DFT results

the hexagonal Ru (101̄0)/tetragonal NaMgAs (001) interface was studied in r²SCAN+rVV10 (remark: this method failed a lab check: work of separation), where its separation work equals 1.52 J m-2.
the orthorhombic PtSi (011)/orthorhombic AlInN₂ (110) [wurtzite (10-10)] interface was studied in r²SCAN+rVV10 (remark: this method failed a lab check: work of separation), where its separation work equals 3.27 J m-2.
the full-Heusler Co₂MnGe (111)/cubic Cs₂TeBr₆ (111) interface was studied in r²SCAN+rVV10 (remark: this method failed a lab check: work of separation), where its separation work equals 1.50 J m-2.
Within r²SCAN+rVV10, the tetragonal BaTiO₃ (100)/tetragonal CuInSe₂ (110) interface, coincidence cell 2 is found to have a shortest interatomic distance across the interface of 2.11 Å.
Within r²SCAN+rVV10 with HSE06 band edges, a trigonal ZrS₂ (0001)/rhombohedral KLaO₂ (0001) stack is found to have a valence band offset of ZrS₂ with respect to KLaO₂ of -0.807 eV and a conduction band offset of ZrS₂ with respect to KLaO₂ of -4.27 eV.
a tetragonal BaTe₃ (100)/cubic Si (111) stack was studied in r²SCAN+rVV10 with HSE06 band edges, where its valence band offset of BaTe₃ with respect to Si equals -0.490 eV and its conduction band offset of BaTe₃ with respect to Si equals -0.223 eV.
Within r²SCAN+rVV10 with HSE06 band edges, the 2D heterostructure MoTeS/ZrS₂ is found to have a conduction band offset of MoTeS with respect to ZrS₂ of 0.244 eV.
the hexagonal MoP (101̄1)/tetragonal BPO₄ (100) interface was studied in r²SCAN+rVV10 (remark: this method failed a lab check: work of separation), where its separation work equals 0.449 J m-2.
Within r²SCAN+rVV10, P63/mcm Zr5Al3C(0001) on I222 Ag2BaSnS4(010), fit 2 is found to have a shortest interatomic distance across the interface of 2.28 Å and an interface dipole Δ of -1.62 eV.
a tetragonal Th₂N₂Te (101)/triclinic In₄Sn₃O₁₂ (001) stack was studied in r²SCAN+rVV10 with HSE06 band edges, where its valence band offset of Th₂N₂Te with respect to In₄Sn₃O₁₂ equals 2.88 eV and its conduction band offset of Th₂N₂Te with respect to In₄Sn₃O₁₂ equals 2.15 eV.
the rhombohedral NaInSe₂ (101̄4)/cubic BaSnO₃ (100) interface was studied in r²SCAN+rVV10, where its separation work equals 1.33 J m-2, its shortest interatomic distance across the interface equals 2.42 Å and its interface dipole Δ equals -0.420 eV.
Within r²SCAN+rVV10 with HSE06 band edges, monoclinic Ba₃As₁₄ (001) covered by monoclinic NbAs₂ (201̄) (remark: this method failed a lab check: a barrier's change between two metals on one substrate) is found to have an electron injection barrier of 0.657 eV and a hole injection barrier of 1.10 eV.
Within r²SCAN+rVV10, RaGeS3 (P21/c) is found to have a magnetization M of 0.00 μB per atom.
Within r²SCAN+rVV10, the inverse perovskite Ti₃InN (100)/tetragonal Ba₂Nb₅O₉ (001) interface is found to have a separation work of 3.53 J m-2, a shortest interatomic distance across the interface of 2.00 Å and a work function difference (Ti₃InN minus Ba₂Nb₅O₉) of 0.550 eV.
Pnma YScO3(001) on Fm-3m KH(110) was studied in r²SCAN+rVV10 with HSE06 band edges, where its valence band offset of YScO₃ with respect to KH equals -0.454 eV and its conduction band offset of YScO₃ with respect to KH equals 1.34 eV.
the orthorhombic GeF₂ (100)/rhombohedral MgTiO₃ (011̄2) interface, coincidence cell 2 was studied in r²SCAN+rVV10, where its separation work equals 1.22 J m-2, its shortest interatomic distance across the interface equals 1.83 Å and its interface dipole Δ equals 0.623 eV.